First-principles data

SiSnO₄ in P4̄m2, No. 115 by DFT (PBEsol) -> V/N 10.6 Å^3/atom